First-principles data

Within r2SCAN meta-GGA, TlGdW2O8 in C2/c is found to have an effective mass of holes in the b direction of 1.4 m0, a hole effective mass along [10−1] of 1.6 m0 and a hole effective mass at 21° from the normal to the ab plane of 2.0 m0.
Rb2NbCl5F in I4mm was studied in r2SCAN+rVV10, where its effective mass of holes in the a–b plane equals 38 m0.
Within r2SCAN+rVV10, C14N4Cl4F6 in P-1 is found to have a m_h* (10° from b*) of 1.5 m0 and a hole effective mass at 7 degrees from the crystallographic a direction of 7.4 m0.
Within r2SCAN meta-GGA, GdC6N9 in Cmcm is found to have an a-axis hole mass m_h,a of 4.7 m0, an effective hole mass along the crystallographic c axis of 5.2 m0 and an effective mass of holes in the b direction of 25 m0.